Computed values

trigonal O2 Sc2 Se1 (P-3m1, #164) / vdW-DF3-opt2 / electron band mass: 0.76 m_e
monoclinic Nb1 O4 Y1 (P2/c, #13) / r2SCAN / electron band mass: 1.99 m_e
orthorhombic Br1 H2 I3 Na2 (Fmm2, #42) / PBEsol / electron band mass: 0.27 m_e
hexagonal Fr1 Lu1 Te2 (P63/mmc, #194) / PBEsol / electron band mass: 0.40 m_e
trigonal K2SiH6 / PBEsol / electron band mass: 0.43 m_e
trigonal Mg1 S3 Se3 Zn5 (P3m1, #156) / OFR2 / electron band mass: 0.17 m_e
rhombohedral Al5 As1 Ga1 N5 (R3, #146) / PBEsol / electron band mass: 0.22 m_e
tetragonal Be1 Hg1 Te4 Zn2 (P-42m, #111) / PBEsol (remark: doubtful) / electron band mass: 0.13 m_e
tetragonal N4 Si1 Sn1 Zn2 (I-4, #82) / r2SCAN / electron band mass: 0.21 m_e
monoclinic In1 La1 Se2 (P21/m, #11) / PBEsol / electron band mass: 0.47 m_e
tetragonal Au1 La2 Li1 O2 Te2 (P-4m2, #115) / MS-B86bl (remark: doubtful) / electron band mass: 2.74 m_e
NaH2I (Pmmn) / r²SCAN+D3(BJ) / electron band mass: 0.38 m_e